1. the gas-phase reaction [ScBr3]2 → 2 ScBr3: a collision-limit estimate on ωB97M-V//PBE0-D3(BJ) (remark: not checked against measurements) log10 of an upper bound on the high-pressure rate constant in s⁻¹ (200 °C) -2.0, log10 of an upper bound on the high-pressure rate constant in s⁻¹ (300 °C) 1.6, log10 of an upper bound on the high-pressure rate constant in s⁻¹ (400 °C) 4.2
2. gas-phase reaction LaCp2(iPr) → LaCp2 + iPr: a collision-limit estimate on CCSD(T)//PBE0-D3(BJ) (remark: not checked against measurements; a large T1 diagnostic) log10 of an upper bound on the high-pressure rate constant in s⁻¹ (200 °C) -7.5, log10 of an upper bound on the high-pressure rate constant in s⁻¹ (300 °C) -2.8, log10 of an upper bound on the high-pressure rate constant in s⁻¹ (400 °C) 0.6
3. the gas-phase reaction [ZnFCl]2 → 2 ZnFCl: a collision-limit estimate on r²SCAN-D4//PBE0-D3(BJ) (remark: not checked against measurements) log10 of an upper bound on the high-pressure rate constant in s⁻¹ (200 °C) 2.5, log10 of an upper bound on the high-pressure rate constant in s⁻¹ (300 °C) 5.1, log10 of an upper bound on the high-pressure rate constant in s⁻¹ (400 °C) 7.0
4. gas-phase reaction SnMe(NMe2)3 → SnMe(NMe2)2 + NMe2: a collision-limit estimate on CCSD(T)//PBE0-D3(BJ) (remark: not checked against measurements) log10 of an upper bound on the high-pressure rate constant in s⁻¹ (200 °C) -7.9, log10 of an upper bound on the high-pressure rate constant in s⁻¹ (300 °C) -3.0, log10 of an upper bound on the high-pressure rate constant in s⁻¹ (400 °C) 0.5
5. gas-phase reaction [CoBr2]2 → 2 CoBr2: a collision-limit estimate on ωB97M(2)//PBE0-D3(BJ) (remark: not checked against measurements; a ground state's spin is unsure) log10 of an upper bound on the high-pressure rate constant in s⁻¹ (200 °C) 3.6, log10 of an upper bound on the high-pressure rate constant in s⁻¹ (300 °C) 6.1, log10 of an upper bound on the high-pressure rate constant in s⁻¹ (400 °C) 7.8
6. gas-phase reaction [AlEtCl2]2 → 2 AlEtCl2: a collision-limit estimate on r²SCAN-D4//PBE0-D3(BJ) (remark: not checked against measurements) log10 of an upper bound on the high-pressure rate constant in s⁻¹ (200 °C) 5.4, log10 of an upper bound on the high-pressure rate constant in s⁻¹ (300 °C) 7.9, log10 of an upper bound on the high-pressure rate constant in s⁻¹ (400 °C) 9.7
7. gas-phase reaction BMe2Cl → BMe2 + Cl: a collision-limit estimate on PBE0-D3(BJ) (remark: not checked against measurements) log10 of an upper bound on the high-pressure rate constant in s⁻¹ (200 °C) -39.3, log10 of an upper bound on the high-pressure rate constant in s⁻¹ (300 °C) -29.4, log10 of an upper bound on the high-pressure rate constant in s⁻¹ (400 °C) -22.4
8. gas-phase reaction Si(SiCl3)(OMe)3 → Si(OMe)3 + SiCl3: a collision-limit estimate on ωB97M-V//PBE0-D3(BJ) (remark: not checked against measurements) log10 of an upper bound on the high-pressure rate constant in s⁻¹ (200 °C) -19.0, log10 of an upper bound on the high-pressure rate constant in s⁻¹ (300 °C) -12.2, log10 of an upper bound on the high-pressure rate constant in s⁻¹ (400 °C) -7.4
9. gas-phase reaction GeMe2 → GeMe + Me: a collision-limit estimate on ωB97M(2)//PBE0-D3(BJ) (remark: not checked against measurements; a structure keeps a stray imaginary mode) log10 of an upper bound on the high-pressure rate constant in s⁻¹ (200 °C) -12.5, log10 of an upper bound on the high-pressure rate constant in s⁻¹ (300 °C) -7.3, log10 of an upper bound on the high-pressure rate constant in s⁻¹ (400 °C) -3.6
10. gas-phase reaction [AlCl2(OAc)]2 → 2 AlCl2(OAc): a collision-limit estimate on CCSD(T)//PBE0-D3(BJ) (remark: not checked against measurements) log10 of an upper bound on the high-pressure rate constant in s⁻¹ (200 °C) 3.7, log10 of an upper bound on the high-pressure rate constant in s⁻¹ (300 °C) 6.6, log10 of an upper bound on the high-pressure rate constant in s⁻¹ (400 °C) 8.6
11. the gas-phase reaction Pt(C2H4)(CO)3 → Pt(CO)3 + C2H4: a collision-limit estimate on CCSD(T)//PBE0-D3(BJ) (remark: not checked against measurements; at the collision or kT/h limit) log10 of an upper bound on the high-pressure rate constant in s⁻¹ (200 °C) 13.0
12. gas-phase reaction GaH3(NH3) → GaH3 + NH3: a collision-limit estimate on r²SCAN-D4//PBE0-D3(BJ) (remark: not checked against measurements) log10 of an upper bound on the high-pressure rate constant in s⁻¹ (200 °C) 6.8, log10 of an upper bound on the high-pressure rate constant in s⁻¹ (300 °C) 8.4, log10 of an upper bound on the high-pressure rate constant in s⁻¹ (400 °C) 9.6